Calculated properties

We ran optB88-vdW on Y2SnSe4 (C2/m) and found that its heat of formation is -1.52 eV per atom.
We ran r2SCAN+rVV10 on ScRuCoP2 (I-4m2, #119) and found that its heat of formation is -0.98 eV per atom.
When In3GaP2Sb2 (Pmm2, #25) is calculated with DFT-r2SCAN, the heat of formation is -0.26 eV per atom.
When Li2AgCl3 (Immm, #71) is calculated with BEEF-vdW, the heat of formation is -1.43 eV per atom.
We ran DFT-HSE06 on Ni2ZrGe2 (I4/mmm) and found that its heat of formation is -0.64 eV per atom.
We ran DFT-PBEsol on TaNb5Ru2 (I4/mmm) and found that its heat of formation is -0.19 eV per atom.
We ran mBEEF on TaNi5 (Cmmm, #65) (remark: doubtful: it includes the strain energy of another functional's geometry) and found that its heat of formation is -0.20 eV per atom.
When CaGeS2 (Pm, #6) is calculated with SCAN+rVV10, the heat of formation is -1.40 eV per atom.
We ran WC on Sc2MnAgC (P4/mmm, #123) (remark: doubtful: it includes the strain energy of another functional's geometry) and found that its heat of formation is -0.39 eV per atom.
We ran PBEsol+D3(BJ) on Ag3SbS2Se2 (C2, #5) (remark: doubtful: it includes the strain energy of another functional's geometry) and found that its heat of formation is -0.02 eV per atom.
We ran r2SCAN+D3(BJ) on HfZr2S6 (C2/m, #12) and found that its heat of formation is -1.89 eV per atom.
We ran r2SCAN+D3(BJ)-ATM on Sc2InAl3N6 (Pm, #6) and found that its heat of formation is -1.37 eV per atom.
When Ti2PtNiCu2Al2 (P-4m2, #115) is calculated with SevenNet-0 (machine-learned potential), the heat of formation is -0.61 eV per atom.
When YAlGe (P-62m, #189) is calculated with PET-OMat-S (machine-learned potential), the heat of formation is -0.60 eV per atom.
When Sr2Y2NaAgSe6 (Amm2, #38) is calculated with DFT-PBEsol, the heat of formation is -1.59 eV per atom.
We ran SG4 on Ca4CuZn (P4/mmm, #123) and found that its heat of formation is -0.05 eV per atom.
We ran DFT-r2SCAN on Sc3In2N5 (Immm) and found that its heat of formation is -1.28 eV per atom.
When Nb2MoAu2 (I4/mmm, #139) is calculated with r2SCAN-L, the heat of formation is -0.14 eV per atom.
We ran revTPSS on barium hexafluoroiridate(IV) (R-3m, #166) (remark: doubtful: it includes the strain energy of another functional's geometry) and found that its heat of formation is -2.38 eV per atom.
We ran DFT-HSE06 on Y6AlGaN2 (Fm-3m) and found that its heat of formation is -1.07 eV per atom.
When IrInS (Pmn21) is calculated with DFT-r2SCAN, the heat of formation is -0.41 eV per atom.
When SrNbNO2 (P4mm) is calculated with MACE-MPA-0 (machine-learned potential) (remark: doubtful: it relaxed to a cell whose proportions differ from the given one's by over 8%), the heat of formation is -2.30 eV per atom.
We ran DFT-HSE06 on RuRh2Zn (P4/mmm) (remark: doubtful: it includes the strain energy of another functional's geometry) and found that its heat of formation is -0.21 eV per atom.
We ran rMS-RPBEl on BaIr2Cd (R-3m, #166) and found that its heat of formation is 0.03 eV per atom.